the reaction Ru(C6H6)* → Ru* + C6H6* on Ru(10-11)
functional: rev-vdW-DF2
remark: this method missed its lab check; an earlier saddle may be higher
reaction barrier measured from the adsorbed reactant: 0.18 eV